According to r2SCAN meta-GGA, Ca3Cu6Ga5 (Immm) has a volume of 17 Å³ per atom. According to r2SCAN, for the best-conducting or the mean polarisation, Sc2Co3Si5 (Ibam) (remark: above a zero of ε1 at 1.48 eV that is too damped to count) has an energy of the lowest plasmon for the best-conducting or the mean polarisation of 18.97 eV.